* Hf3C2O (space group C2/m): DFT-r2SCAN volume-normalised absorption cross-section of a small spherical particle in water over 400–700 nm 31 μm²/μm³, volume-normalised absorption cross-section of a small spherical particle in water over 700–1350 nm 5.6 μm²/μm³
* YPt₂Ga₂ (space group I4/mmm): DFT-r2SCAN volume-normalised absorption cross-section of a small spherical particle in water over 400–700 nm 26 μm²/μm³, volume-normalised absorption cross-section of a small spherical particle in water over 700–1350 nm 3.7 μm²/μm³
* CaNi₂Cu₄ (space group I4/mmm): DFT-r2SCAN volume-normalised absorption cross-section of a small spherical particle in water over 400–700 nm 18 μm²/μm³, volume-normalised absorption cross-section of a small spherical particle in water over 700–1350 nm 5.0 μm²/μm³
* UCo₄B (space group P6/mmm): DFT-r2SCAN volume-normalised absorption cross-section of a small spherical particle in water over 400–700 nm 11 μm²/μm³, volume-normalised absorption cross-section of a small spherical particle in water over 700–1350 nm 3.6 μm²/μm³
* SrNiRhAl₅ (space group Imm2): DFT-r2SCAN volume-normalised absorption cross-section of a small spherical particle in water over 400–700 nm 21 μm²/μm³, volume-normalised absorption cross-section of a small spherical particle in water over 700–1350 nm 5.3 μm²/μm³
* Ba₂Ag₃InBi₄ (space group P4̄m2): r²SCAN+rVV10 volume-normalised absorption cross-section of a small spherical particle in water over 400–700 nm 16 μm²/μm³, volume-normalised absorption cross-section of a small spherical particle in water over 700–1350 nm 6.6 μm²/μm³
* Sr₂CaAu₄Al₃ (space group P4̄m2): DFT-r2SCAN volume-normalised absorption cross-section of a small spherical particle in water over 400–700 nm 26 μm²/μm³, volume-normalised absorption cross-section of a small spherical particle in water over 700–1350 nm 4.7 μm²/μm³
* InSn₃Te₄ (space group P4/mmm): r²SCAN+rVV10 volume-normalised absorption cross-section of a small spherical particle in water over 400–700 nm 9.3 μm²/μm³, volume-normalised absorption cross-section of a small spherical particle in water over 700–1350 nm 2.5 μm²/μm³
* Hf₃PdZn₂ (space group P4mm): DFT-r2SCAN volume-normalised absorption cross-section of a small spherical particle in water over 400–700 nm 12 μm²/μm³, volume-normalised absorption cross-section of a small spherical particle in water over 700–1350 nm 4.5 μm²/μm³
* Ca₂SnBi₅ (space group Cmmm): r²SCAN+rVV10 volume-normalised absorption cross-section of a small spherical particle in water over 400–700 nm 14 μm²/μm³, volume-normalised absorption cross-section of a small spherical particle in water over 700–1350 nm 2.3 μm²/μm³
* Nb2Cr3Al (space group R-3m): DFT-r2SCAN volume-normalised absorption cross-section of a small spherical particle in water over 400–700 nm 10 μm²/μm³, volume-normalised absorption cross-section of a small spherical particle in water over 700–1350 nm 3.4 μm²/μm³
* Hf3AsN (space group Cmcm): DFT-r2SCAN volume-normalised absorption cross-section of a small spherical particle in water over 400–700 nm 16 μm²/μm³, volume-normalised absorption cross-section of a small spherical particle in water over 700–1350 nm 4.6 μm²/μm³
* Ni₂RhSe₂ (space group P1̄): DFT-r2SCAN volume-normalised absorption cross-section of a small spherical particle in water over 400–700 nm 20 μm²/μm³, volume-normalised absorption cross-section of a small spherical particle in water over 700–1350 nm 4.2 μm²/μm³
* BaZn₂Ge₂ (space group P4/nmm): DFT-r2SCAN volume-normalised absorption cross-section of a small spherical particle in water over 400–700 nm 11 μm²/μm³, volume-normalised absorption cross-section of a small spherical particle in water over 700–1350 nm 7.2 μm²/μm³
* BaRhPt₂In₄ (space group R3̄m): DFT-r2SCAN volume-normalised absorption cross-section of a small spherical particle in water over 400–700 nm 24 μm²/μm³, volume-normalised absorption cross-section of a small spherical particle in water over 700–1350 nm 5.5 μm²/μm³
* Sc₃Ni₂Ga₉ (space group Immm): DFT-r2SCAN volume-normalised absorption cross-section of a small spherical particle in water over 400–700 nm 11 μm²/μm³, volume-normalised absorption cross-section of a small spherical particle in water over 700–1350 nm 4.1 μm²/μm³
* Zr₃CoCu₂ (space group Cmmm): DFT-r2SCAN volume-normalised absorption cross-section of a small spherical particle in water over 400–700 nm 17 μm²/μm³, volume-normalised absorption cross-section of a small spherical particle in water over 700–1350 nm 6.3 μm²/μm³
* Mg₂IrGa₆ (space group P3̄m1): DFT-r2SCAN volume-normalised absorption cross-section of a small spherical particle in water over 400–700 nm 12 μm²/μm³, volume-normalised absorption cross-section of a small spherical particle in water over 700–1350 nm 3.3 μm²/μm³
* Mn₂RuN (space group R3m): DFT-r2SCAN volume-normalised absorption cross-section of a small spherical particle in water over 400–700 nm 11 μm²/μm³, volume-normalised absorption cross-section of a small spherical particle in water over 700–1350 nm 4.2 μm²/μm³
* VRh6Sb (space group P4/mmm): DFT-r2SCAN volume-normalised absorption cross-section of a small spherical particle in water over 400–700 nm 7.2 μm²/μm³, volume-normalised absorption cross-section of a small spherical particle in water over 700–1350 nm 2.0 μm²/μm³
* BiSb2Se4 (space group Cmcm): r²SCAN+rVV10 volume-normalised absorption cross-section of a small spherical particle in water over 400–700 nm 11 μm²/μm³, volume-normalised absorption cross-section of a small spherical particle in water over 700–1350 nm 4.2 μm²/μm³
* DyNi4Cd (space group F-43m): DFT-r2SCAN volume-normalised absorption cross-section of a small spherical particle in water over 400–700 nm 21 μm²/μm³, volume-normalised absorption cross-section of a small spherical particle in water over 700–1350 nm 3.9 μm²/μm³
* Eu₃Ga₈ (space group Immm): DFT-r2SCAN volume-normalised absorption cross-section of a small spherical particle in water over 400–700 nm 14 μm²/μm³, volume-normalised absorption cross-section of a small spherical particle in water over 700–1350 nm 6.0 μm²/μm³
* Fe₃NiB₂ (space group Fmm2): DFT-r2SCAN volume-normalised absorption cross-section of a small spherical particle in water over 400–700 nm 13 μm²/μm³, volume-normalised absorption cross-section of a small spherical particle in water over 700–1350 nm 4.9 μm²/μm³
* Mg₆NiPd₅ (space group Cmmm): DFT-r2SCAN volume-normalised absorption cross-section of a small spherical particle in water over 400–700 nm 26 μm²/μm³, volume-normalised absorption cross-section of a small spherical particle in water over 700–1350 nm 4.4 μm²/μm³
* CoNi₂Pt (space group P4/mmm): DFT-r2SCAN volume-normalised absorption cross-section of a small spherical particle in water over 400–700 nm 11 μm²/μm³, volume-normalised absorption cross-section of a small spherical particle in water over 700–1350 nm 4.0 μm²/μm³
* Ag5Sb3 (space group Cmmm): DFT-r2SCAN volume-normalised absorption cross-section of a small spherical particle in water over 400–700 nm 15 μm²/μm³, volume-normalised absorption cross-section of a small spherical particle in water over 700–1350 nm 3.6 μm²/μm³
* La₃Zn₇Ga₄ (space group C2/m): DFT-r2SCAN volume-normalised absorption cross-section of a small spherical particle in water over 400–700 nm 13 μm²/μm³, volume-normalised absorption cross-section of a small spherical particle in water over 700–1350 nm 3.7 μm²/μm³
* YAuGeTe₃ (space group Cmcm): r²SCAN+rVV10 volume-normalised absorption cross-section of a small spherical particle in water over 400–700 nm 7.6 μm²/μm³, volume-normalised absorption cross-section of a small spherical particle in water over 700–1350 nm 1.4 μm²/μm³
* Ti₂TeS₂ (space group P2₁/m): DFT-r2SCAN volume-normalised absorption cross-section of a small spherical particle in water over 400–700 nm 16 μm²/μm³, volume-normalised absorption cross-section of a small spherical particle in water over 700–1350 nm 7.3 μm²/μm³
* FeCoAlB2 (space group Amm2): DFT-r2SCAN volume-normalised absorption cross-section of a small spherical particle in water over 400–700 nm 13 μm²/μm³, volume-normalised absorption cross-section of a small spherical particle in water over 700–1350 nm 6.6 μm²/μm³
* CrMnAl₄ (space group P4/mmm): DFT-r2SCAN volume-normalised absorption cross-section of a small spherical particle in water over 400–700 nm 9.0 μm²/μm³, volume-normalised absorption cross-section of a small spherical particle in water over 700–1350 nm 5.3 μm²/μm³